Calculated properties

We ran r²SCAN on an In atom (neighbours O at 2.05, 2.08, 2.16, 2.19 and 2.29 Å; nearest metal In at 3.14 Å; 4.93 Å from the defect) at an O vacancy (charge +1; the missing O was bonded to 1 In, 1 Ga and 2 Zn; nearest metals Ga at 1.8 Å, Zn at 1.9 Å, In at 2.5 Å, Zn at 2.8 Å and Ga at 3.6 Å) in melt-quenched amorphous InGaZnO<sub>4</sub> (quench rate 3 K/ps) (remark: a learned potential made the glass; it may ionize in a larger cell; this form is never the stable one in HSE06) and found that its net s spin on the atom (in its PAW sphere) is 0.006 electrons, its net p spin on the atom (in its PAW sphere) is 0.003 electrons and its net d spin on the atom (in its PAW sphere) is 0.000 electrons.